Computed values

orthorhombic ZnNiAs [Pmn2_1] / revTPSS / calculated band gap: 0.0 eV
tetragonal MgAg2SiO4 [I-4], 8 GPa / DFT-PBEsol / calculated minimum direct band gap: 0.992 eV